Calculated properties

near-interface Ga dangling bond (N3 backbonds) + SH, SiO₂ on polar GaN, at a depth of 0.7 Å in GaN, measured from interface 1 between its Ga face (0001) and SiO₂ by TASK (remark: one site in one model; one charge is only metastable; a lower structure may be missing; the passivant also bonds to other atoms; a nearby site is lower; a lower state of another sort isn't counted; its depth differs with its charge; the same calculation in HSE06 missed its lab check) -> Et − Ev (+1/0), GaN -0.17 eV